DFT results

The reaction [C2H5S]* + Ru(EtCp)2 → EtCp* + [C2H5S]Ru(EtCp) (Ru(EtCp)2 = bis(ethylcyclopentadienyl)ruthenium) at a full inhibitor layer of ethanethiol (bound by EtSH → C2H5S* + ½ H2; 6.1 per nm²) on clean Cu(111) (1.48 nm² surface unit cell, gas-phase pressure of 10 Pa) was studied in transition-state theory on optB88-vdW//r²SCAN+rVV10 (remark: not checked against measurements; a higher saddle may lie on the way; a surface atom is drawn up, over an unknown barrier; an inhibitor lifts off the surface, over an unknown barrier; from a constrained structure, not a true saddle; with estimated vibrations), where its log10(r$_{net}$ / s⁻¹) per site at 150 °C, competing reactions neglected equals -38.8, its log10(r$_{net}$ / s⁻¹) per site at 250 °C, competing reactions neglected equals -30.7 and its log10(r$_{net}$ / s⁻¹) per site at 350 °C, competing reactions neglected equals -25.3.

The reaction [C6H5N]H* + Mo(NtBu)2(NMe2)2 → [C6H5N]Mo(NtBu)2(NMe2)* + HNMe2 (Mo(NtBu)2(NMe2)2 = bis(tert-butylimido)bis(dimethylamido)molybdenum) at a full inhibitor layer of aniline (bound by aniline → C6H6N* + ½ H2; 2.7 per nm²) on clean W(110) (1.48 nm² surface unit cell, gas-phase pressure of 10 Pa) was studied in transition-state theory on rev-vdW-DF2//r²SCAN+rVV10 (remark: not checked against measurements; from a constrained structure, not a true saddle; with estimated vibrations), where its log10(r$_{net}$ / s⁻¹) per site at 150 °C, competing reactions neglected equals -11.1, its log10(r$_{net}$ / s⁻¹) per site at 250 °C, competing reactions neglected equals -10.3 and its log10(r$_{net}$ / s⁻¹) per site at 350 °C, competing reactions neglected equals -9.6.